DFT (r2SCAN) predicts that orthorhombic Sr2Au5Al3 in Ibam has a reflectivity (450 nm) of 65 %, a reflectivity (550 nm) of 70 %, a reflectivity (633 nm) of 72 % and a reflectivity (650 nm) of 71 %.